{"compound": "Cu₃InY₂", "space_group": "#99", "system": "on the lattice of Y2AgCu3", "method": "r2SCAN", "resistivity times mean free path, ρλ (along c) [10⁻¹⁶ Ω m²]": 24.84}
{"compound": "SnAg₂Au", "space_group": "#156", "method": "r2SCAN", "resistivity times mean free path, ρλ (along c) [10⁻¹⁶ Ω m²]": 12.48}
{"compound": "Ru₂YGe₂", "space_group": "#139", "method": "r2SCAN", "resistivity times mean free path, ρλ (along c) [10⁻¹⁶ Ω m²]": 10.82}
{"compound": "SrYRu2Si2", "space_group": "P4mm", "method": "r2SCAN", "resistivity times mean free path, ρλ (along c) [10⁻¹⁶ Ω m²]": 19.54}